Calculated properties

compound	symmetry	method	ΔE$_f$ [eV atom⁻¹]	experiment
Fe$_3$Ti$_5$	P4/mmm, #123	r²SCAN	-0.12	-
ScTe$_2$	Immm, #71	r2SCAN+rVV10	-1.15	-
cubic BaF2	Fm-3m	r²SCAN	-4.18	formation enthalpy -287 kcal/mol (fluorite type, 298 K)
Co$_{12}$NdB$_6$	R$\bar{3}$m, #166	r²SCAN	-0.24	-